HSE06+D3(BJ) gives In2Ga2STe3 (P3m1, #156) a theoretical E_gap of 0.94 eV.

HSE12 predicts that Ba3Ti2S7 (I4/mmm, #139) (constrained to the Ba3Hf2S7 lattice) has a theoretical E_gap of 0.95 eV.

HSE06 hybrid DFT gives ordered InSb0.5P0.5 (P-4m2, #115) a theoretical E_gap of 0.36 eV.

MN12-SX gives InGa2P3 (C222, #21) a theoretical E_gap of 1.78 eV.

MS-B86bl predicts that Ba2ReH7 (Cm, #8) has a theoretical E_gap of 1.62 eV.

DFT (PBEsol) gives W2Ru3Al3 (Amm2, #38) a theoretical E_gap of 0.00 eV.

HSEsol gives ω-Nb (uniaxial [1-100] strain of -1.5%) a theoretical E_gap of 0.00 eV. In the lab, unstrained Nb (phase not stated) shows a band gap of 0 eV (a metal, no gap).

AM05 gives Au6BSn2 (Fm-3m, #225) a theoretical E_gap of 0.00 eV.

r²SCAN-L predicts that Ti2Sn (I4/mmm, #139) (+3.6% shear, axes [001] and [100]) has a theoretical E_gap of 0.00 eV.

DFT (PBEsol) predicts that AgCu (P4/nmm, #129) has a theoretical E_gap of 0.00 eV.

HISS predicts that 2H-NbSe2 has a theoretical E_gap of 0.00 eV. Measurements on NbSe2 (P63/mmc) find a band gap of 0 eV (a metal, no gap).

GW (G0W0@HSE06) gives ordered Ga0.875Al0.125Se (P3m1, #156) a theoretical E_gap of 2.15 eV.

rVV10 gives PF5 (P63/mmc, #194) (external pressure of 1 GPa) a theoretical E_gap of 6.93 eV.

BEEF-vdW predicts that TaRu2Si (P4/mmm, #123) has a theoretical E_gap of 0.00 eV.

DD-r²SCANH gives GaNbF6 (Fm-3m) a theoretical E_gap of 7.21 eV.

DD-RSH-CAM predicts that Ba3Sb2 (P-3m1) (on the lattice of Ba3Bi2) has a theoretical E_gap of 0.89 eV.